Crystal  System  Method  Remark  Spin population summed over all H atoms [electrons]  Spin population summed over all O atoms [electrons]  Spin population summed over all Sc atoms [electrons]  Spin population summed over all Zr atoms [electrons]
m-zirconium oxide  Sc-H pair (Sc_{Zr}–H_{i}), q = -1, S = 1/2, approximately C1 symmetry  PBEsol on HSE06 geometries  this charge is never the stable one  0.05  0.29  0.01  0.65